Simulation summary

[one-shot HSE06 on r²SCAN+rVV10 orbitals and geometries] substrate-free HfO₂ film 6 cation layers thick, cut parallel to the (1̄11) plane of the monoclinic P21/c crystal, 2 substitutional Sm (Hf site, second cation layer) and 1 V_O per 44 Å² supercell, clean slab (remark: the same calculation in r2SCAN+rVV10 missed its lab check; includes a move of the O vacancy to the surface): segregation energy from the film center, negative if favorable = -0.472 eV per Sm